Simulation summary

Crystal; System; Method; Remark; log10 of the unblocked reaction probability per gas-surface encounter at 300 °C (no blocking by the layer)
MoF₆* dissociation to MoF₅* + F* on CO/Mo(110) with 10.7 CO species/nm²; 1.12 nm² cell; harmonic transition-state theory on rev-vdW-DF2; "this method missed its lab check on clean surfaces' barriers; any barrier to entering the layer is left out; may be too fast, as any rise to the separated fragments isn't counted"; -5.2